| crystal | space group | case | functional | remark | electronic DOS in a window of about ±0.2 eV centered on the Fermi energy [states/eV per atom] | average Fermi velocity [10⁵ m/s] | spin polarisation near the Fermi level [%] | largest on-site spin moment [μ_B] |
|---|---|---|---|---|---|---|---|---|
| vanadium monoselenide | P6_3/mmc, hexagonal | +2.4% (10-10) biaxial strain, out-of-plane dimension fixed | v2-sregTM | not the ground state | 0.212 | 2.327 | 23.75 | 2.590 |